| Formula | Case | Functional | Remark | Elastic tensor component C11 [GPa] | Elastic tensor component C22 [GPa] | Elastic tensor component C33 [GPa] | Elastic tensor component C23 [GPa] | Elastic tensor component C13 [GPa] | Elastic tensor component C12 [GPa] |
|---|---|---|---|---|---|---|---|---|---|
| Pca2₁ Hf0.5Zr0.5O2 with 12.5% Ta on cation sites and 6.25% N on anion sites | stress-free, one quasi-random Hf14Zr14Ta4O60N4 cell, single domain, axis 1 the long one and 3 along the polarization as counted from fluorite | PBEsol | not checked against measurements | 386 | 397 | 394 | 136 | 118 | 149 |